{"compound": "periclase (MgO)", "system": "Hg substitutional on Mg, charge +2, spin 1, about Oh symmetry, nucleus: Mg with 6 O at 2.05 to 2.16 Å, 3.05 Å from the atom with the most spin, mean of 12 alike", "method": "hybrid DFT (HSE06)", "remark": "the sign means little, as η is near 1", "²⁵Mg quadrupolar coupling constant CQ [MHz]": 2.39, "quadrupolar asymmetry parameter ηQ": 0.93}